DFT results

compound, space group, system, functional, electron work function [eV]
ZrCoSi, No. 11, "(010) surface, 7.5 Å thick film", HSE06, 4.2